(001)-oriented CaI2 surface in #58, slab thickness = 6.8 Å by r2SCAN -> CBM depth below vacuum 2.17 eV
InBP2 in #115, Al on the B site (Al_B), substituted fraction x = 1/8 by PBE -> energy of substitution -1.98 eV
AlBSbAs in #6 by MACE-MPA-0 (machine-learned potential) -> formation energy 0.12 eV/atom
Chevrel-phase BaMo6S8, neutral Mo vacancy (V_Mo), 30-atom host supercell by r2SCAN (remark: doubtful: the average over energy may be far from the value at the Fermi level itself, and can even change the other way) -> DOS within ~0.4 eV of E_F 0.415 states/eV per atom